When Sc_Ga in Ga1 In1 O4 Zn1 in P2/m, no. 10 (Ga and Zn ordered in rows, charge 0, atom: Ga with 5 O at 1.87 to 2.18 Å, 3.3 Å from the defect) is calculated with r2SCAN ΔSCF (remark: such values missed their lab check, which had only other elements), the change in gallium 2p binding energy from its perfect-crystal value is -0.07 eV, the initial-state component of the gallium 2p XPS chemical shift, referenced to the defect-free host is -0.06 eV and the screening contribution to the Ga 2p binding-energy shift with respect to the pristine crystal is -0.01 eV.